Task: estimate the PET-OMat-S (machine-learned potential) result for the RuRhCo(1 1 0) surface [I4mm] (d_slab = 9.3 Å).
Answer: surface formation energy 2.6 J m⁻²

Task: estimate the HISS result for the NbNi2Al(1 1 0) surface [P4/mmm] (d_slab = 9.8 Å) (remark: doubtful: it includes the strain energy of another functional's geometry).
Answer: surface formation energy 2.2 J m⁻²

Task: estimate the r²SCAN result for the Hf3Mo2Pd(0 1 0) surface [Cmmm] (d_slab = 20.6 Å).
Answer: surface formation energy 2.6 J m⁻²

Task: estimate the PBEsol result for the Mg2C3(0 1 0) surface [C2/m] (d_slab = 14.0 Å).
Answer: surface formation energy 0.8 J m⁻²

Q: What does PBEsol give for the (100) surface of LaTl5S4 [C2/m] (16.6 Å film)?
A: The surface formation energy is 0.1 J m⁻².

Q: What does HISS+SOC give for the YSc5S6(0 1 0) surface [C2/m] (d_slab = 16.5 Å) (remark: doubtful: it includes the strain energy of another functional's geometry)?
A: The surface formation energy is 1.0 J m⁻².

Task: estimate the r²SCAN result for the Rb2LiCrI6(10-10) surface [P-3m1] (d_slab = 6.8 Å).
Answer: surface formation energy 0.1 J m⁻²

Q: What does r2SCAN+D3(BJ) give for the (11-20) surface of LaY4Se5 [R-3m] (4.0 Å film)?
A: The surface formation energy is 1.1 J m⁻².